Simulation summary

## ZnO (zinc oxide), nitrogen–nitrogen complex (N_O–N_O), q = -1, point group Cs
r²SCAN results
average N–Zn bond length (4 bonds) for the defect N atom closer to its nearest Zn: 1.937 angstrom
average N–Zn bond length (4 bonds) for the defect N atom farther from its nearest Zn: 1.934 angstrom
total spin magnetic moment: 1 μB

## gas-phase reaction Ru(acac)2(CO) + SiH3OH → RuH(OSiH3)(acac)2(CO), second reactant: a molecular model of a lone silanol, in its smallest model; surface modeled: silica; acac: acetylacetonate
ωB97M-V//ωB97X-D3(BJ) results
remark: not checked against measurements
ΔH‡(298 K) relative to separated reactants on the singlet surface: 118.6 kJ/mol

## AlN (aluminum nitride), boron–zirconium complex (B_Al–Zr_Al), charge -1, spin 1, about Cs symmetry, nucleus: N with 3 Al at 1.83 to 1.85 Å and 1 Zr at 2.40 Å, 2.4 Å from the atom with the most spin
r2SCAN on HSE06 geometries results
remark: sensitive to the k-mesh
¹⁴N nuclear quadrupole coupling constant: 0.18 MHz
integrated spin magnetization in the atom's Voronoi volume: 0.102 electrons

## a layer of atomic N on the Si-terminated hexagonal MoSi2(10-11) surface, 5.6 N atoms/nm²
r2SCAN+rVV10 on rescaled rev-vdW-DF2 geometries results
remark: the same calculation in rev-vdW-DF2 missed its lab check on pure metals; the layer reconstructs the surface, and other reconstructions may be lower; metastable, as a structure with another adatom moved lies lower
average adsorption energy per N atom relative to NH₃(g) − 3/2 H₂(g), negative if exothermic: 0.14 eV

## polar orthorhombic (Pca21) ZrO2 with Ba on 6.25% of the cation sites and W on 6.25% of the cation sites, stress-free, one quasi-random Zr28Ba2W2O64 cell, uniform polarization reversal with the polar and spacer layers swapping roles
PBEsol results
remark: the same calculation in r2SCAN+rVV10 missed its lab check; real films switch at far lower fields
intrinsic coercive field from the maximum slope of the switching path, forward: 6.4 MV/cm
backward-switching intrinsic Ec, from the steepest gradient of the energy–polarization path: 7.6 MV/cm

## bare MgO(100) surface, one impact of a neutral 35 eV Ar atom, incident along the normal, aimed at a point 0.1 Å from the highest Mg atom, on a line that passes 0.10 Å from Mg at the top and 0.09 Å from O 2.1 Å below the top, slab at 0 K, at the moment of the greatest force on the projectile
r²SCAN results
remark: not checked against measurements; one trajectory, not a mean
potential energy V (zero for the slab at rest with the projectile far away): 15.62 eV

## IrAl [Pm-3m], vacancy-assisted sodium migration, substituting for Al, as a complex with a vacant Al site
r²SCAN results
remark: this method missed its lab check; the ideal crystal is unstable in this method; may not be converged with the cell's size; an upper bound
activation energy of diffusion at a fixed vacancy concentration: 2.85 eV

## gaseous GeMe3(dmp), name: (3-dimethylaminopropyl)trimethylgermane
binary-encounter-Bethe (BEB) theory on Hartree-Fock orbitals with an ωB97M-V threshold results
remark: not checked against measurements
incident electron energy at maximum ionization cross section: 73 eV